Simulation summary

## β-CdO₂H₂
r2SCAN+rVV10 results
electron effective mass in the ab plane: 0.30 m₀
me* along c: 0.46 m₀

## ordered Mg₀.₂₅Hg₀.₇₅Se [I4̄2m, no. 121]
r2SCAN+rVV10 results
electron effective mass in the ab plane: 0.048 m₀
me* along c: 0.053 m₀

## C₁₂H₂₄HgI₂O₆ [C2/m, no. 12]
r2SCAN+rVV10 results
electron mass 2° off the c-axis: 0.41 m₀
effective electron mass in the b direction: 4.8 m₀
electron effective mass at 2° from the normal to the bc plane: 10 m₀

## Pd₂MnF₈ [C2/c, no. 15]
r2SCAN+U results
me* along c: 1.2 m₀
me* (⊥ bc): 13 m₀
effective electron mass in the b direction: 16 m₀

## ordered WSe₀.₅S₁.₅ [P6̄m2, no. 187]
r2SCAN+rVV10 results
electron effective mass in the ab plane: 0.32 m₀
me* along c: 7.1 m₀

## Ba₈As₃PBr₄ [R3̄m, no. 166]
r2SCAN+rVV10 results
electron effective mass in the ab plane: 0.47 m₀
me* along c: 0.46 m₀

## Sr₂CN₂Cl₂ [C2/m, no. 12]
r²SCAN results
effective electron mass in the b direction: 0.43 m₀
electron effective mass at 21° from the normal to the bc plane: 0.50 m₀
electron mass 21° off the c-axis: 0.63 m₀

## AlYO₃ [Pmc2₁, no. 26]
r²SCAN results
me* along c: 0.62 m₀
electron effective mass along a: 0.90 m₀
effective electron mass in the b direction: 5.2 m₀

## MoPa₂CoO₈ [I4̄, no. 82]
r2SCAN+U results
electron effective mass in the ab plane: 9.0 m₀
me* along c: 7.3 m₀

## Tl2CaTa2O7 [C2/m]
r2SCAN+rVV10 results
electron effective mass along a: 0.32 m₀
effective electron mass in the b direction: 0.32 m₀

## MnMgPbCl₆ [P3̄1c, no. 163]
r2SCAN+U+rVV10 results
electron effective mass in the ab plane: 1.6 m₀
me* along c: 0.94 m₀

## Mn₃Fr₂S₄ [Ibam, no. 72]
r2SCAN+rVV10 results
electron effective mass along a: 1.7 m₀
effective electron mass in the b direction: 4.3 m₀
me* along c: 9.6 m₀